Computed values

At the r2SCAN+rVV10 level, Ba2Nd2Hg2H (I-4) (face: (0 0 1)) (remark: with most of the surface rearranged) shows a relative area of the {001} form in the equilibrium morphology of 41 %.
According to r2SCAN, Bi4Si3O12 (I-43d) has a bulk modulus B0 of 65 GPa.